| Formula | Space group | System | Method | Remark | Electron effective mass m* [m₀] | experiment |
|---|---|---|---|---|---|---|
| Ba₂HfPbO₆ | P4/mmm | - | PBEsol | - | 0.19 | - |
| lutetium orthotantalate | P2₁ | - | PBE | - | 1.77 | - |
| MgZnTe₂ | P3m1 | - | LDA | - | 0.12 | - |
| Sr₂ZrTiO₆ | Pmm2 | pressurized to 6 GPa | r2SCAN | - | 1.23 | - |
| YGa2AlN4 | Pm | - | PBE | - | 0.22 | - |
| wurtzite cadmium(II) sulfide | - | - | PW91 | - | 0.12 | electron mass = 0.21 m_e (average weighted mass) |
| bismuth oxysulphide | I4/mmm | - | GLLB-SC | - | 0.24 | - |
| aluminium antimonide | F-43m | - | LDA (VWN) | doubtful | 0.07 | electron mass = 0.3 m_e (mean value) |
| ZnSnO₂ | P4mm | lattice fixed to that of CdSnO₂ | PBE+D3(BJ) | - | 0.39 | - |
| rocksalt sodium iodide | - | - | AM05 | - | 0.27 | - |
| MgScGaO₄ | R3m | - | PBE | - | 0.42 | - |
| HfGeTi₂O₈ | Pmm2 | shear strain of +2.25% between the [010] and [001] directions | GLLB-SC | - | 0.62 | - |
| Si₃GeO₈ | Pmmm | - | r2SCAN | - | 0.45 | - |
| KCuH2Te2 | Pm | - | LDA+U | - | 0.25 | - |
| FeHf₂NbO₈ | Cmm2 | - | LDA | doubtful | 1.65 | - |
| YAl3B2N6 | P3m1 | - | PBEsol | - | 1.48 | - |